Computed values

formula  symmetry  case  theory  remark  work function Φ [eV]
rhombohedral intermetallic Mg2In3(10-11) surface  R-3m  11.5 Å thick layer  HISS  -  3.79
TiMoC2  R-3m  (10-10) surface, 4.4 Å film  PBEsol  -  4.40
monoclinic intermetallic La3Ni4Ga2(010) surface  C2/m  8.4 Å thick layer  vdW-DF2  -  3.59
orthorhombic vanadium tungsten silicide (VW4Si10)  Fmmm  (001)-oriented surface, 11.3 Å thick layer  HSE06  -  4.23
rhombohedral intermetallic YNi4GaAl2(11-20) surface  R-3m  10.0 Å thick layer  HISS  -  4.39
TiV2Ir  Ama2  (110) surface, 7.8 Å film  vdW-DF-C09  -  3.65
intermetallic TiCoGa2  -  thin film exposing the (001) face, approximately 9 Å thick, indexed in the ordered unit cell, with Si on the outermost Ga sites  PBEsol  -  4.64
tetragonal titanium ruthenium germanide (TiRu4Ge3)  I4/mmm  (100)-oriented surface, 10.6 Å thick layer  HSE06  -  4.71
Zr2InN  R-3m  (11-20) surface, 8.1 Å film  PBEsol  -  3.44
tetragonal intermetallic Sc4RhGa3(110) surface  P4/mmm  7.0 Å thick layer  PBEsol  -  3.96
tetragonal intermetallic Ta2Mo5(101) surface  I4/mmm  9.4 Å thick layer  r2SCAN  -  3.67
tetragonal intermetallic LaNiGa3(100) surface  I-4m2  8.4 Å thick layer  HISS+SOC  -  3.82
tetragonal intermetallic MgW4Ir5(110) surface  P4/mmm  7.9 Å thick layer  r²SCAN+D3(BJ)  -  4.86
orthorhombic Ba4AsBr5(100) surface  Immm  7.3 Å thick layer  r2SCAN  -  2.88
intermetallic Mn2Ir  -  thin film exposing the (010) face, t ≈ 7 Å, outermost Ir atoms replaced with Ru  r2SCAN  doubtful  4.31
cubic intermetallic MgPt3(111) surface  Pm-3m  6.8 Å thick layer  r2SCAN  -  4.97
cubic intermetallic ScZrIrAg(110) surface  F-43m  4.7 Å thick layer  HSE06  -  3.62
orthorhombic intermetallic La2IrPd(010) surface  Amm2  7.9 Å thick layer  optB88-vdW  -  2.27
MgLaPd2Ge2  P-3m1  (10-10) surface, 3.7 Å film  r2SCAN  -  4.13
zirconium tantalum carbide (ZrTaC2)  -  thin film exposing the (010) face, t ≈ 9 Å, outermost Ta atoms replaced with Al  PBEsol  -  4.28
hexagonal intermetallic TaSn2(0001) surface  P6_422  14.8 Å thick layer  PBEsol  -  4.31
Sc5SbSe5  -  thin film exposing the (100) face, around 12 Å in thickness, indices relative to the ordered structure's axes  r2SCAN  -  3.78
tetragonal intermetallic Mn4Co3Ni(100) surface  I4/mmm  10.0 Å thick layer  r2SCAN  -  4.36
monoclinic lanthanum platinum germanide (La3Pt4Ge2)  C2/m  (001)-oriented surface, 16.5 Å thick layer  r2SCAN  -  3.57
tetragonal intermetallic Sc5SnBi4(100) surface  I4/m  9.4 Å thick layer  HSE06  -  4.44
tetragonal intermetallic BaMgBi2(100) surface  P4/nmm  7.0 Å thick layer  PBEsol  -  3.84
chromium monoboride  -  thin film exposing the (100) face, approximately 9 Å thick  OFR2  -  4.50
orthorhombic intermetallic MnAu2Sn6(001) surface  Immm  7.1 Å thick layer  PBEsol  -  4.59
orthorhombic intermetallic PtAl3(100) surface  Pnma  13.7 Å thick layer  HSE06  -  4.26
MnAsS4  C2/m  sheet, 1 layer  HSE06  -  5.67
Pd6Cu2Ge  P-62m  (10-10) surface, 18.8 Å film  r2SCAN  -  4.74
intermetallic In6GaBi2  -  thin film exposing the (001) face, around 8 Å in thickness, indices relative to the ordered structure's axes  N12-SX  doubtful  3.46